compound  symmetry  system  theory  remark  result
Sr2Ag3Zn4Sn  #21  point defect Ni(Zn) (site 1 of 3), 1/12 substitution  HISS  -  average DOS within approximately ±0.4 eV of the Fermi level 0.350 states/eV per atom
BaIr2Sn2  #67  point defect Ga(Sn) (4-fold site), 1/12 substitution  AM05  -  average DOS within approximately ±0.4 eV of the Fermi level 0.590 states/eV per atom
Mg4Pd5Au4  #2  point defect Fe(Pd) (next to 3 Au, 5 Mg and 4 Pd), 1/10 substitution  r2SCAN  -  average DOS within approximately ±0.4 eV of the Fermi level 0.362 states/eV per atom; spin polarization around the Fermi energy -13.69 %; total magnetization of the cell 3.389 μB; maximum atom-resolved spin moment 3.329 μB
Ba2Mg3Zn  #166  point defect Cd(Mg), 1/12 substitution  PBEsol  -  average DOS within approximately ±0.4 eV of the Fermi level 0.900 states/eV per atom
MoRh6Sn  #123  point defect Ge(Sn), 1/4 substitution  HSE06  -  average DOS within approximately ±0.4 eV of the Fermi level 0.427 states/eV per atom
Heusler MnFe2Si  -  point defect Li(Fe), 1/16 substitution  PBEsol  -  average DOS within approximately ±0.4 eV of the Fermi level 0.762 states/eV per atom; spin polarization around the Fermi energy 82.56 %; total magnetization of the cell 23 μB; maximum atom-resolved spin moment 2.496 μB
Ti5B6  #65  point defect W(Ti) (site 3 of 3), 1/20 substitution  r2SCAN  doubtful: the average over energy may be far from the value at the Fermi level itself, and can even change the other way  average DOS within approximately ±0.4 eV of the Fermi level 0.392 states/eV per atom
TiSnPt2Se8  #156  point defect Al(Sn), 1/4 substitution  rVV10  -  average DOS within approximately ±0.4 eV of the Fermi level 0.326 states/eV per atom
TiRuNiAl  F-43m  neutral Al-on-Ti antisite, 32-atom cell  LAK  -  average DOS within approximately ±0.4 eV of the Fermi level 0.618 states/eV per atom
Sc3PtZn3Si2  P31m  neutral Sc vacancy, 27-atom cell  HSE06  -  average DOS within approximately ±0.4 eV of the Fermi level 0.322 states/eV per atom
Mn3Fe3Ge2  #187  point defect In(Ge) (site 1 of 2), 1/6 substitution  HISS  doubtful: the cells may be in different spin or electronic states, so their differences needn't come from the stated change  average DOS within approximately ±0.4 eV of the Fermi level 0.240 states/eV per atom; spin polarization around the Fermi energy -7.94 %; total magnetization of the cell 63.21 μB; maximum atom-resolved spin moment 4.141 μB
IrNiO4  #109  point defect S(O) (next to 2 Ir and 1 Ni), 1/16 substitution  PBEsol  -  average DOS within approximately ±0.4 eV of the Fermi level 0.616 states/eV per atom; spin polarization around the Fermi energy -0.02 %; total magnetization of the cell 3.209 μB; maximum atom-resolved spin moment 0.911 μB
Zr5Pb3P  #193  -  HSE06  -  average DOS within approximately ±0.4 eV of the Fermi level 0.431 states/eV per atom
Sr6PtNi  P-31c  Pd substituting for Pt, 1 in 4  r2SCAN  -  average DOS within approximately ±0.4 eV of the Fermi level 0.644 states/eV per atom
AuCuIn2Sn4  P3m1  -  HISS  -  average DOS within approximately ±0.4 eV of the Fermi level 0.394 states/eV per atom
Pd3Cu5  #65  point defect V(Pd)^0 (next to 10 Cu and 2 Pd), supercell size: 32 atoms  r2SCAN  -  average DOS within approximately ±0.4 eV of the Fermi level 0.413 states/eV per atom